{"formula": "alpha-aluminium oxide", "case": "Ag_i defect, optimal growth conditions for doping, Ag at 0 eV on a chemical-potential scale where the pure element is 0", "xc": "r2SCAN with HSE06 band edges", "remark": "a lower state may be missing; the guest may have taken a host atom's site; not checked against measurements", "formation energy at the VBM for charge state +2 [eV]": 2.44, "formation energy at the VBM for charge state +1 [eV]": 5.20, "formation energy (EF = Eg/2) [eV]": 9.25}
{"formula": "Zn4Pd13La6", "sg": "Im-3m, No. 229", "case": "r2SCAN-relaxed structure", "xc": "LAK + Boltzmann transport with a constant mean free path", "remark": "the same calculation in r2SCAN missed its lab check", "apparent carrier conc. n_Hall at 295 K (from magnitude of avg. RH) [×10²² cm⁻³]": 4.09, "ratio of Hall mobility to mean free path (in nm) at 295 K [cm2/V·s]": 0.585}
{"formula": "Kr + W system (two neutral atoms in free space)", "case": "energies in the center-of-mass system, collision at zero impact parameter, lowest state found", "xc": "scalar-relativistic r2SCAN", "remark": "not checked against measurements", "minimum internuclear distance at a collision energy of 300 eV [Å]": 0.932, "minimum internuclear distance at a collision energy of 1000 eV [Å]": 0.686, "minimum internuclear distance at a collision energy of 3000 eV [Å]": 0.507}
{"formula": "uncovered (110) face of molybdenum", "case": "O atom (bonded to C, and to 3 Mo of the surface) of intact adsorbed acetone, coverage 0.89 × 10¹⁴ cm⁻²", "xc": "PBEsol ΔSCF on r2SCAN+rVV10 geometries", "remark": "not checked against measurements", "core-level O 1s binding-energy shift (relative to O bonded to C in gaseous acetone, after adding the adsorbate-free surface's work function) [eV]": -1.10}
{"formula": "reaction MoOCl4* + H* → MoOCl3* + HCl* on Si-terminated Mo3Si(110)", "xc": "rev-vdW-DF2", "remark": "the saddle is only one stage's, and another may be higher; DFT didn't follow the whole path", "d(Mo–Cl) at the transition state for the bond being cleaved [Å]": 2.73, "Cl-H bond length in the transition state (forming bond) [Å]": 1.66, "rigid-slab imaginary frequency at the first-order saddle point, given as a positive number [cm-1]": 871, "Bader charge on the adsorbate in the transition state (net) [e]": -1.25, "zero-point energy correction to the forward activation energy [eV]": -0.13}
{"formula": "monoclinic ZrO2, space group P21/c, with Ge substituted on 9.38% of the cation sublattice", "case": "relaxed lattice parameters and positions (zero stress), one Zr29Ge3O64 SQS, no configurational averaging", "xc": "PBEsol", "remark": "not checked against measurements", "average high-frequency dielectric constant ε∞": 5.23}
{"formula": "adatom of palladium on the Pd–Si-terminated (10-10) facet of Pd2Si in the Fe2P structure", "case": "most stable termination, unreconstructed", "xc": "RPBE", "remark": "the same calculation in r2SCAN missed its lab check on pure metals' adatoms; a lower path may exist; the crystal distorts easily, so it may depend on the cell", "Em (⊥ [001]) [eV]": 1.60, "activation energy for diffusion perpendicular to [001] (formation + migration), stoichiometric crystal at 300 °C [eV]": 1.75}
{"formula": "non-crystalline In–Ga–Zn oxide with [In]:[Ga]:[Zn] = 4:2:3", "case": "In atom (with a share of the trapped electrons; neighbours O at 2.10, 2.25 and 2.25 Å; nearest metal Zn at 2.67 Å; 2.65 Å from the defect) at interstitial H (charge -1; as a hydroxyl; nearest metals Zn at 2.5 Å, In at 2.5 Å, In at 2.5 Å, In at 2.7 Å and Zn at 2.9 Å)", "xc": "LAK ΔSCF on r2SCAN geometries", "remark": "not checked against measurements; a learned potential made the glass; it may ionize in a larger cell; metals trap two of the electrons, and in HSE06 such forms are almost never as stable as charge +1; without the cell's charged background, about 0.2 eV higher per unit of positive charge", "In 3d core-level shift (CLS) from the mean In binding energy in the pristine film [eV]": -0.49}
{"formula": "bare W(110)", "case": "one impact of a neutral 25 eV Ar atom, incident along the normal, aimed at a point 0.1 Å from the middle of the widest gap between the top atoms, on a line that passes 1.57 Å from W at the top and 1.73 Å from W at the top, slab at 0 K, depths below the host's highest atom, negative above it", "xc": "r2SCAN molecular dynamics", "remark": "one trajectory, not a mean", "E_kin of the slab at 423.4 fs [eV]": 6.76}
{"formula": "a-HfO2 (6.7 OH/nm²)", "case": "reaction O-[C8H11O2Si]* + Hf(NMe2)4 → O-Hf(NMe2)3* + [C8H11O2Si]NMe2* (Hf(NMe2)4 = tetrakis(dimethylamido)hafnium) at a full inhibitor layer of trimethoxy(phenyl)silane (bound by SiPh(OMe)3 + H* → SiC8H11O2* + CH4O; 2.5 per nm²), surface cell area 1.19 nm²", "xc": "optB88-vdW//r2SCAN+rVV10", "remark": "not checked against measurements; from a constrained structure, not a true saddle; one patch of a glass that a learned potential made", "ETS relative to the separated reactants [eV]": 3.42, "Ea from the adsorbed state [eV]": 4.52}
{"formula": "CH3C(O)CHCHCHCH* → CH2C(O)CHCHCHCH* + H* on Rh(111)", "xc": "optB88-vdW//rev-vdW-DF2", "remark": "the same calculation in rev-vdW-DF2 missed its lab check", "ETS − EIS, with the adsorbed reactant as initial state [eV]": 0.60}
{"formula": "amorphous InGaZnO4 generated with a cooling rate of 270 K/ps", "case": "In atom (bonded to 5 O; 2.57 Å from the defect) at an O vacancy holding two H (charge +2; as one H on metal and a hydroxyl; the missing O was bonded to 3 Zn; nearest metals Zn at 1.8 Å, Zn at 2.2 Å, Zn at 2.5 Å, Zn at 3.2 Å and In at 3.7 Å)", "xc": "LAK on r2SCAN geometries", "remark": "such values missed their lab check, which had only other elements; a learned potential made the glass", "¹¹⁵In quadrupolar coupling constant C_Q [MHz]": -192}
{"formula": "Al(CH3CH(CH2)CH3)2F adsorbed on Al-terminated Al3Ta(110)", "xc": "detailed balance with unit sticking on rev-vdW-DF2", "remark": "this method missed its lab check on binding energies", "log10(k_des/s⁻¹) at 200 °C": -0.7, "log10(k_des/s⁻¹) at 300 °C": 2.7, "log10(k_des/s⁻¹) at 400 °C": 5.1}
{"formula": "B1 yttrium monosulphide", "case": "r2SCAN-relaxed structure", "xc": "r2SCAN + Boltzmann transport with a constant mean free path", "remark": "not checked against measurements", "transverse orbital magnetoresistance ratio averaged over three axes for field times mean free path of 100 T nm [%]": 0.55, "transverse orbital magnetoresistance ratio averaged over three axes for field times mean free path of 1000 T nm [%]": 10, "relative resistivity change from orbital motion in a longitudinal magnetic field, averaged over three axes at Bℓ = 100 T nm [%]": 0.30, "relative resistivity change from orbital motion in a longitudinal magnetic field, averaged over three axes at Bℓ = 1000 T nm [%]": 2.6}
{"formula": "3C-SiC (space group F-43m) doped with 1.5×10²¹ cm⁻³ N occupying 3.12% of the C sites", "case": "neutral dopants on a regular lattice, r2SCAN cell of the dopant-free crystal, SOC off", "xc": "LAK on r2SCAN geometries", "remark": "not checked against measurements", "EF − EC (rigid-band approximation, undoped host at the same electron concentration) [eV]": 0.627, "density of states at the Fermi energy for a rigid-band model of the pristine host with equal electron density [per eV per cm³]": 4e+21}
{"formula": "uncovered (0001) face of ruthenium", "case": "surface Ru atom (bonded to H and 9 Ru; level with the adsorbate-free surface's top heavy atom; one of 2 alike) beside the adsorbed product of the step NH2* → NH* + H* (earlier: NH2 is adsorbed alone), coverage 0.99 × 10¹⁴ cm⁻²", "xc": "r2SCAN+rVV10", "remark": "the product may have lower forms", "ruthenium–hydrogen bond length [Å]": 1.93, "minimum Ru–Ru bond length [Å]": 2.58, "longest Ru–Ru bond [Å]": 2.72}
{"formula": "hydroxylated α-cristobalite SiO2(101) (single silanols, 4.9 OH/nm²)", "case": "C atom (in C16H42N4Zr; bonded to 2 H, N and C; one of 8 alike) of reacted Zr(NEt2)4 (turned into C16H42N4Zr (with H2 from the slab, on O)), coverage 0.61 × 10¹⁴ cm⁻²", "xc": "PBEsol ΔSCF on r2SCAN+rVV10 geometries", "remark": "not checked against measurements; other products may be lower", "core-level C 1s binding-energy shift (relative to C bonded to 2 H, N and C in gaseous Zr(NEt2)4) [eV]": 0.68}
{"formula": "gas-phase dissociative electron attachment e⁻ + Al(SiMe3)Cl → AlCl⁻ + SiMe3", "xc": "ωB97M-V//ωB97X-D3(BJ)", "remark": "not checked against measurements", "thermochemical threshold Eth(0 K) [eV]": 0.94}
{"formula": "rock salt AlN with Sc on 16.7% of the cation sites", "case": "stress-free, one quasi-random Al40Sc8N48 cell", "xc": "LDA", "remark": "the same calculation in r2SCAN+rVV10 missed its lab check", "total energy relative to the wurtzite structure [meV per formula unit]": 99.6}
{"formula": "ReGa3", "sg": "P42/mnm", "case": "r2SCAN structure", "xc": "LAK + Boltzmann transport with a constant mean free path", "remark": "the same calculation in r2SCAN missed its lab check", "low-field Hall coefficient R0 for H ∥ a at T = 295 K [×10⁻¹⁰ m³/C]": 6.37, "ordinary Hall coefficient R0 in the low-field limit (T = 295 K, H ∥ c, negative for electrons) [×10⁻¹⁰ m³/C]": -23.0, "295 K ordinary Hall coeff. (low field, avg. over directions, − for electrons, + for holes) [×10⁻¹⁰ m³/C]": -3.42}
{"formula": "RuAl (ruthenium monoaluminide)", "sg": "Pm-3m, No. 221", "case": "freestanding 0.75 nm thick membrane with (100) surface orientation, made, 5 atomic layers thick, Al-terminated top and bottom, top side covered with 5.6 ordered Cl adatoms per nm²", "xc": "PBEsol on rescaled r2SCAN geometries", "remark": "not checked against measurements", "energy of adsorption per chlorine atom from 1/2 Cl2, negative when bound, neglecting zero-point vibrations [eV]": -2.46}
{"formula": "a shorted capacitor of tetragonal (P4mm) BaTiO3 (001) between Au(001) electrodes", "case": "16 cation planes thick, ending in TiO2 below and BaO above, fcc Au strained to fit the film, abrupt single-domain model, polarized toward the top interface, reached by spontaneous reversal from the opposite polarity, planes counted from the interface that the polarization points away from", "xc": "r2SCAN+rVV10", "remark": "not checked against measurements", "out-of-plane polar cation–anion displacement in cation layer 13 [Å]": 0.14, "out-of-plane polar cation–anion displacement in cation layer 14 [Å]": 0.14, "out-of-plane polar cation–anion displacement in cation layer 15 [Å]": 0.13, "out-of-plane polar cation–anion displacement in cation layer 16 [Å]": 0.17}
{"formula": "NiAl", "sg": "Pm-3m", "case": "interstitial C, another low site, C next to 2 Al and 4 Ni, 1.43 Å from the nearest ideal Al site", "xc": "r2SCAN", "q_Bader(C) [e]": -1.88, "Bader atomic volume of carbon [Å^3]": 10.9}
{"formula": "the gas-phase silylation HfCl4 + SiHCl3 → Hf(SiCl3)Cl3 + HCl", "xc": "r2SCAN-D4//ωB97X-D3(BJ)", "remark": "not checked against measurements", "enthalpy change of the reaction at 298 K [kJ mol⁻¹]": 196.8}
{"formula": "γ2′-CdAu", "xc": "r2SCAN", "remark": "not checked against measurements", "G/A (ballistic) across (001) [×10¹⁵ S/m²]": 0.778, "G/A (ballistic) across (100) [×10¹⁵ S/m²]": 0.815, "G/A (ballistic) across (010) [×10¹⁵ S/m²]": 0.809, "G/A (ballistic) across (110) [×10¹⁵ S/m²]": 0.810, "G/A (ballistic) across (101) [×10¹⁵ S/m²]": 0.814, "G/A (ballistic) across (011) [×10¹⁵ S/m²]": 0.790}
{"formula": "vacant O site near the boundary between non-crystalline HfO2 and non-crystalline In2O3", "case": "1.0 angstroms inside the HfO2 (amorphous) from interface 1", "xc": "HSE06", "remark": "one site in one model; one charge is only metastable; this method missed its lab check", "(+1/0) charge transition level above the a-In2O3 VBM [eV]": 2.88}
{"formula": "4H-carborundum", "sg": "P6_3mc, No. 186", "case": "B_C-B_C pair, ground-state structure at each charge state q", "xc": "HSE06", "remark": "not checked against measurements", "(+1/0) charge transition level above the VBM [eV]": 0.11, "rate of change with pressure of ET − EV for the (+1/0) level [meV/GPa]": 0, "pressure derivative of the (+1/0) level depth below the conduction-band minimum [meV/GPa]": 2}
{"formula": "amorphous Si3N4 with 4.3 NH2 and 4.3 NH per nm²", "case": "reaction N-H* + Hf(OiPr)4 → N-Hf(OiPr)3* + iPrOH (Hf(OiPr)4 = tetraisopropoxohafnium) at a full inhibitor layer of acetic acid (bound by AcOH + NH2* → C2H3O2* + NH3; 4.3 per nm²), 1.16 nm² cell", "xc": "r2SCAN+rVV10", "remark": "one patch of a glass that a learned potential made; the slab has a lower form", "QTAIM charge of the reacting N atom at the transition state [e]": -2.18, "QTAIM charge of the reacting H atom at the transition state [e]": 0.57, "QTAIM charge of the reacting Hf atom at the transition state [e]": 2.63, "QTAIM charge of the reacting O atom at the transition state [e]": -1.22}
{"formula": "first transition state in the aqueous cleavage of the Si-O bond of Si(OSiH3)2(OH)-OSiH3 (a cluster model of SiO2) by acid hydrolysis with H3O⁺", "case": "3 further explicit waters, etchant at 1 mol/L, associative path; at this point: Si-O forms", "xc": "ωB97M-V/SMD//B3LYP-D4", "Wiberg bond index of the Si–O bond to the leaving group": 0.65, "IAO partial charge of the central Si [e]": 1.90, "IAO atomic charge on the departing O atom [e]": -1.03, "Wiberg bond order of the Si–O bond being formed": 0.22}
{"formula": "Σ19 (331)[1-10] symmetric tilt grain boundary in rock-salt HfN", "xc": "r2SCAN", "remark": "not checked against measurements", "grain boundary energy (γgb) [J/m2]": 1.895, "interfacial excess volume per unit area [Å]": 0.68}
{"formula": "H + Si system (two neutral atoms in free space)", "case": "most stable electronic state found within the spin-unrestricted approach", "xc": "scalar-relativistic CCSD(T)", "remark": "unlike r2SCAN's", "net number of unpaired spins at a separation of 0.5 Å": 1}
{"formula": "the aqueous cleavage of the Si-Ge bond of Si(GeH3)2(OH)-GeH3 (a cluster model of SiGe) by HF2⁻", "case": "3 further explicit waters, etchant at 1 mol/L, associative path", "xc": "ωB97M-V/SMD//B3LYP-D4", "remark": "this method missed its lab check; ωB97M-V's barriers for Ge and SiGe are far above those from measured etch rates", "activation free energy at 25 °C (largest rise from the reactants or any earlier minimum) [kJ mol⁻¹]": 66.0, "log10 k (Eyring, per bond, k in s⁻¹, 25 °C, 1 M etchant)": 1.2, "decimal logarithm of the second-order Eyring rate coefficient per bond in dm³ mol⁻¹ s⁻¹ at 25 °C and infinite dilution": 1.2}